First-principles data

| Formula | Symmetry | System | Method | Remark | Result |
|---|---|---|---|---|---|
| Cu2WO4 | P-1 | Be_Cu (site 1 of 5), 1 in every 8 substituted | DD-r2SCANH | - | calculated occupied-unoccupied gap 1.450 eV; net spin magnetization integrated over the cell 1 Bohr magnetons |
| Sr2HgPBi | P21/m | P_Hg (q = 0), simulation box of 30 atoms | HSE06 | - | calculated occupied-unoccupied gap 0.000 eV |
| In3AlN4 | Pc | C substituting for N (site 4 of 4), 1 in 16 | HSE06 | - | calculated occupied-unoccupied gap 0.652 eV; net spin magnetization integrated over the cell 1 Bohr magnetons; largest local magnetic moment (spin contribution) 0.292 Bohr magnetons |
| ScO | R-3m | Ta_Sc (6-fold site), 3.85% Ta substitution | r²SCAN | - | calculated occupied-unoccupied gap 0.000 eV |
| RuPdGeSi | Pmn21 | Zn_Si, 1 in every 8 substituted | HSE06 | - | calculated occupied-unoccupied gap 0.000 eV |
| hexagonal GeSb4Te7 | - | Pt_Sb (site 1 of 2), 1 in every 16 substituted | HSE06 | - | calculated occupied-unoccupied gap 0.000 eV; net spin magnetization integrated over the cell 1 Bohr magnetons; largest local magnetic moment (spin contribution) 0.268 Bohr magnetons |
| B3P2As | Pmm2 | neutral As-on-B antisite (site 3 of 4), 24-atom cell | WC | - | calculated occupied-unoccupied gap 0.000 eV |
| Li2CrCl4 | C2/c | - | HSE06 | not the ground state | calculated occupied-unoccupied gap 3.234 eV; largest local magnetic moment (spin contribution) 3.723 Bohr magnetons |
| Ba5Bi2O2 | P4/mmm | H_i (q = 0), simulation box of 36 atoms | r²SCAN | - | calculated occupied-unoccupied gap 0.000 eV |
| Hf2PtS3Se3 | - | Vac_S (q = 0) (site 2 of 3) in a sheet, simulation box of 27 atoms | r²SCAN | - | calculated occupied-unoccupied gap 0.396 eV |
| TiSn3SSe7 | Pm | - | HSE06+D3(BJ) | - | calculated occupied-unoccupied gap 0.082 eV |
| trirutile Ta2VO6 | - | Li_Ta, 1 in every 8 substituted | HSE06 | not the ground state | calculated occupied-unoccupied gap 1.781 eV; net spin magnetization integrated over the cell 8 Bohr magnetons; largest local magnetic moment (spin contribution) 1.657 Bohr magnetons |
| Sr2As | I4/mmm | Vac_Sr (q = 0) (9-fold site), simulation box of 30 atoms | PBE0 | doubtful | calculated occupied-unoccupied gap 0.000 eV; net spin magnetization integrated over the cell 0.500 Bohr magnetons; largest local magnetic moment (spin contribution) 0.026 Bohr magnetons |
| LaCu4In | F-43m | - | rVV10 | - | calculated occupied-unoccupied gap 0.094 eV |
| NaNpCO5 | Pmn21 | - | PBE0 | - | calculated occupied-unoccupied gap 4.787 eV; largest local magnetic moment (spin contribution) 1.562 Bohr magnetons |
| Ga7AlP8 | Cm | Vac_P (q = 0) (site 4 of 8), simulation box of 32 atoms | GGA-PBEsol | - | calculated occupied-unoccupied gap 0.000 eV |